DFT results

## adsorbate-free Ru(0001) surface, ordered monolayer of the phosphonic acid C12H11O3P (R-PO(OH)2 → RPO3H* + ½ H2, R = biphenyl-4-yl), surface density 3.17 molecules per nm², 1 in each cell
rev-vdW-DF2 results
remark: this kind of calculation missed its lab check; such changes were mostly too negative
work function difference (coated minus uncoated): -1.53 eV

## clean TiN(100), ordered monolayer of the thiol C12H26S (R-SH → RS* + ½ H2, R = dodecyl), surface density 3.74 molecules per nm², 1 in each cell
rev-vdW-DF2 results
remark: this kind of calculation missed its lab check; such changes were mostly too negative
work function difference (coated minus uncoated): 0.88 eV

## clean (001) surface of monoclinic HfO₂, ordered monolayer of the carboxylic acid C9H18O2 (R-COOH → RCOO* + H*, R = octyl, H* on a surface anion), surface density 2.53 molecules per nm², 2 in each cell
r2SCAN+rVV10 on rev-vdW-DF2 geometries results
remark: this kind of calculation missed its lab check; such changes were mostly too negative; includes a rearrangement of the surface
vacuum level shift ΔE_vac on coating, excluding band bending: -1.63 eV

## adsorbate-free Mo(110) surface, ordered monolayer of the thiol C8H18S (R-SH → RS* + ½ H2, R = octyl), surface density 4.09 molecules per nm², 2 in each cell
optB88-vdW on rev-vdW-DF2 geometries results
remark: this kind of calculation missed its lab check; such changes were mostly too negative; noisy by about 0.05 eV
work function difference (coated minus uncoated): -1.92 eV

## clean α-Al₂O₃(0001) surface, ordered monolayer of the carboxylic acid C12H22O2 (R-COOH → RCOO* + H*, R = undec-10-enyl, H* on a surface anion), surface density 5.11 molecules per nm², 1 in each cell
optB88-vdW on rev-vdW-DF2 geometries results
remark: this kind of calculation missed its lab check; such changes were mostly too negative
vacuum level shift ΔE_vac on coating, excluding band bending: -0.03 eV

## bare Cu(100), ordered monolayer of the thiol C10H5F17S (R-SH → RS* + ½ H2, R = 1H,1H,2H,2H-perfluorodecyl), 3.16 molecules per nm², 1 per cell
BEEF-vdW on rev-vdW-DF2 geometries results
remark: this kind of calculation missed its lab check; without the metal adatoms that real thiolates bind; such changes were mostly too negative
work function difference (coated minus uncoated): 0.33 eV

## clean Cu₂O(111), ordered monolayer of the phosphonic acid C11H26NO3P (R-PO(OH)2 → RPO3H* + H*, R = 11-aminoundecyl, H* on a surface anion), surface density 3.23 molecules per nm², 1 in each cell
rev-vdW-DF2 results
remark: this kind of calculation missed its lab check; such changes were mostly too negative; a non-stoichiometric surface may be more stable; includes a rearrangement of the surface
vacuum level shift ΔE_vac on coating, excluding band bending: -1.65 eV

## bare monoclinic WO3(001), ordered monolayer of the thiol C8H18S (R-SH → RS* + H*, R = octyl, H* on a surface anion), 3.69 molecules per nm², 2 per cell
rev-vdW-DF2 results
remark: this kind of calculation missed its lab check; such changes were mostly too negative; protons moved, so the layer isn't quite the equation's product
vacuum level shift ΔE_vac on coating, excluding band bending: -1.85 eV